Computed values

Q: What does BEEF-vdW give for tetragonal B5N2P2As in I-4m2, #119 (pressurized to 5 GPa)?
A: The volume is 10 Å³ per atom.

Q: What does HSE06 hybrid DFT give for hexagonal Au3InSb in P-6m2, #187?
A: The volume is 22 Å³ per atom.

Q: What does DFT-LDA give for HfTiTe4 in I-4m2?
A: The volume is 27 Å³ per atom.

Task: estimate the HSE12 result for Nb2Cu in I4/mcm.
Answer: volume 16 Å³ per atom

Q: What does DFT (PBEsol) give for rhombohedral CaHOF in R3m, #160 (+1.6% (0001) biaxial strain)?
A: The volume is 14 Å³ per atom.

Task: estimate the HSE06 hybrid DFT result for trigonal Mg6Pd2Al in P-3m1, #164.
Answer: volume 18 Å³ per atom

Q: What does HSE06+D3 give for rhombohedral CaMgBiBr in R-3m, #166?
A: The volume is 31 Å³ per atom.

Q: What does HSE06 hybrid DFT give for orthorhombic ordered Al0.75In0.25O in Amm2, #38?
A: The volume is 14 Å³ per atom.

Q: What does optB88-vdW give for orthorhombic SrPb2SiCl2 in Immm, #71?
A: The volume is 32 Å³ per atom.

Task: estimate the PET-OMat-S (machine-learned potential) result for tetragonal Mg6RhAg in I4/mmm, #139.
Answer: volume 19 Å³ per atom

Task: estimate the DFT-LDA result for tetragonal AcAgOSe in P4/nmm, #129.
Answer: volume 20 Å³ per atom

Task: estimate the r2SCAN+rVV10 result for Ga4TeS3 in P3m1.
Answer: volume 24 Å³ per atom